thermal ALD of Ru on Ru(0001) using RuOF4 and N2H4 (doses: 10 Pa for 2 s then 100 Pa for 10 s, with 5 s purges) was studied in a mean-field microkinetic model on optB88-vdW//rev-vdW-DF2 (worse than guessing on published processes) (remark: this model missed its lab check; no growth of Ru; that may be false, as this functional puts deposition too far uphill; a gap in growth may be false, as a full layer can jam in the model), where its net Ru growth per cycle at 200 °C equals 0.00 atoms/nm².